## bare Ru(0001), reaction Ru(EtCp)(dmpd) → C14H19Ru* + H* (by C-H scission; Ru(EtCp)(dmpd) = (2,4-dimethylpentadienyl)(ethylcyclopentadienyl)ruthenium) at a full inhibitor layer of 3-hexyne (bound by hexyne → C6H9* + ½ H2; 3.2 per nm²), less one molecule per cell,, 1.57 nm² cell
r²SCAN+rVV10 results
remark: an unconfirmed saddle
Bader charge of the reacting Ru atom at the transition state: 0.10 e
Bader charge of the reacting C atom at the transition state: -0.31 e
Bader charge of the reacting H atom at the transition state: -0.04 e